unsupported MgO(100) film (NaCl structure, Fm-3m, 9 cation layers), clean slab
functional: r²SCAN on r²SCAN+rVV10 geometries
remark: not checked against measurements
E_surf (mean of both faces): 1.10 J m⁻²
energy relative to the bulk rock salt (Fm-3m) phase: 133.3 meV per cation
magnitude of the vacuum-level offset between the two faces: 0.00 eV

bare a-Al2O3 surface, O atom (in OH; bonded to H, and to Al of the surface; accepting an H bond from O) of reacted H2O (split into OH (on Al) and H (on O)), adsorbed at a surface density of 0.90 × 10¹⁴ per cm²
functional: PBEsol ΔSCF on r²SCAN+rVV10 geometries
remark: not checked against measurements; one small patch, and a learned potential made the glass; other products may be lower
XPS chemical shift of O 1s vs. O bonded to 2 H in H2O(g): -1.97 eV

Si36N22C28H54 model of a-SiCN:H at 39 at% H, reaction Si-H + H2S → Si-SH + H2 of one molecule with one Si-H bond, cleavage of one 1.49 Å bond chosen for a low-lying transition state, between an attacked Si bonded to 1 H, 2 N and 1 C and a leaving H bonded to 1 Si
functional: PBE0-D3(BJ) on r²SCAN+rVV10 geometries
remark: the same calculation in r2SCAN+rVV10 missed its lab check on reaction energies; the glass is a bond-switching model
energy change on reaction (starting from the free gas and the empty glass, by-product lost to the gas phase, negative if energetically favoured): -0.64 eV

tetragonal ZrO2:Y,Ta (P42/nmc, 6.25% Y and 6.25% Ta relative to all cations), unstressed, disorder represented by a single Zr28Y2Ta2O64 quasirandom cell
functional: HSE06 on r²SCAN+rVV10 geometries
remark: not checked against measurements
highest occupied state relative to that of the ferroelectric Pca2_1 phase (anion alignment): -0.16 eV
conduction band minimum relative to that of the polar Pca21 phase (aligned at the anions): 0.08 eV

bare Cu(111), ordered monolayer of the phosphonic acid C12H24F3O3P (R-PO(OH)2 → RPO3H* + ½ H2, R = 12,12,12-trifluorododecyl), 4.55 molecules per nm², 1 per cell
functional: rev-vdW-DF2
number of gauche defects in the tails: 0 per cell
average number of bonds to the surface: 2 per molecule
bond length ⟨r(O_mol–Cu_surf)⟩: 2.08 angstrom

monoclinic (P21/c) HfO2 with Be on 9.38% of the cation sites and compensating vacancies on 4.69% of the O sites, stress-free, one quasi-random Hf29Be3O61 cell
functional: r²SCAN+rVV10
mean net Bader charge of Be: 1.76 e
mean net Bader charge of Hf: 2.71 e
mean net Bader charge of O: -1.38 e

cobalt metal (Co) (P63/mmc, #194), substrate-free layer, 1.78 nm thick, parallel to the (0001) plane, 9 ML thick
functional: r²SCAN on rescaled PBEsol geometries
max. site magnetic moment: 1.89 Bohr magnetons
minimum local magnetic moment (negative if antiparallel to the largest): 1.81 Bohr magnetons
Σμ_i over all atoms in the 9-atom cell: 16.49 Bohr magnetons

vapor-phase conversion of TaBr5 and BH3 into TaHBr4 and BH2Br by exchange of ligands
functional: collision-limit rate theory on PBE0-D3(BJ)//ωB97X-D3(BJ)
remark: not checked against measurements; no saddle was found, and the real rate may be far lower
upper limit to log₁₀ k at 100 °C (high-pressure limit, k in cm³ molecule⁻¹ s⁻¹): -11.1
upper limit to log₁₀ k at 200 °C (high-pressure limit, k in cm³ molecule⁻¹ s⁻¹): -10.4
upper limit to log₁₀ k at 300 °C (high-pressure limit, k in cm³ molecule⁻¹ s⁻¹): -10.0
upper limit to log₁₀ k at 400 °C (high-pressure limit, k in cm³ molecule⁻¹ s⁻¹): -9.7